1. the Σ3 (111)[1-10] symmetric tilt grain boundary in fluorite CoSi2, pulled along its normal at 0 K with the lateral lattice held, 30-site bicrystal 3.8 Å across at its narrowest with boundaries 15 Å apart, 450 eV cutoff, strain counted from the clean bicrystal's length: r2SCAN (remark: a lower structure of the boundary may exist; the cell has a further fault beside this boundary; not fully relaxed) largest void radius at 15% strain (measured to the nearest nucleus) 2.2 angstrom, greatest lateral slip between neighboring atoms at 15% applied strain 0.3 angstrom